{"formula": "indium(II) telluride", "sg": "P6_3/mmc", "xc": "PBE+D3(BJ)", "remark": "doubtful: the gap is so narrow that the bands may be inverted", "mean electron mass [m_e]": 0.25, "observed": "InTe (tetragonal, I4/mcm): electron mass 0.09 m_e"}
{"formula": "fcc Ir", "sg": "Fm-3m", "case": "(001) surface, 9.6 Å film", "xc": "PBE+rVV10L", "work function [eV]": 5.68, "observed": "work function 5.67 eV (fcc, single crystal, (001) face)"}
{"formula": "CaBe2Ge2", "sg": "P4/nmm", "xc": "LDA", "density of states within about 0.2 eV of the Fermi level [states/eV per atom]": 0.168}
{"formula": "ordered In0.75Ga0.25Te0.5Se0.5", "sg": "Cm", "xc": "PBE+D3(BJ)", "energy of formation [eV/atom]": -0.37}
{"formula": "CsNbWO6", "sg": "Imma", "case": "neutral Cs vacancy, 36-atom cell", "xc": "PBEsol", "net spin moment of the cell [μB]": 0.995, "largest spin moment on one atom [μB]": 0.131}
{"formula": "Ti2AgIn", "sg": "P4mm", "xc": "optB88-vdW", "density of states within about 0.2 eV of the Fermi level [states/eV per atom]": 0.989, "mean Fermi velocity [10⁵ m/s]": 2.602}
{"formula": "titanium(II) selenide(1 0 0) surface", "sg": "Pnma", "case": "6.4 Å film", "xc": "LDA", "work function [eV]": 4.87}
{"formula": "MnFeSe2", "sg": "P-4m2", "xc": "rev-vdW-DF2", "energy of formation [eV/atom]": -0.29}
{"formula": "NbW3S7Se", "sg": "P3m1", "case": "neutral S vacancy (site 5 of 7), 36-atom cell, from the pure elements", "xc": "PET-OMat-S (machine-learned potential)", "remark": "doubtful: it includes the strain energy of another functional's geometry", "defect formation energy [eV]": 3.09}
{"formula": "Cu2Al3(1 0 1) surface", "sg": "I4/mmm", "case": "8.2 Å film", "xc": "PBEsol", "mean distance to the nearest neighbour [Å]": 2.518, "distance between the film's outermost nuclei [Å]": 7.282, "shortest distance between two atoms [Å]": 2.441}
{"formula": "InAlN2", "sg": "P3m1", "case": "Sn substituting for In (site 3 of 3), 1 in 9", "xc": "r2SCAN+rVV10", "calculated widest gap near the Fermi level [eV]": 0.499, "calculated gap between filled and empty levels [eV]": 0.000, "observed": "Al0.5In0.5N (alloy, wurtzite, P63mc): optical gap 2.56 eV (film, sputtered on sapphire, degenerate n-type 10^20-10^21 cm-3, Burstein-Moss shifted)"}
{"formula": "niobium monophosphide", "sg": "I4_1md", "case": "neutral Nb-on-P antisite defect, under +1% of biaxial strain in the (001) plane, 36-atom cell", "xc": "PBEsol", "mean outward shift of the defect site's first shell of neighbours [Å]": 0.112, "largest shift of a host atom [Å]": 0.210}